DFT results

formula  space group  system  functional  relative energy per 27-atom cell (above its spin state with moments of up to 1 μB that sum to 1.09 μB) [eV]
VSi2 (vanadium disilicide)  P6222, no. 180  freestanding [0001]-oriented nanowire, 0.82 nm in diameter,, 27 atoms per repeat, as V9Si18, in a competing spin state with moments of up to 0.58 μB that sum to 0.01 μB  PBEsol on rescaled r2SCAN geometries  0.094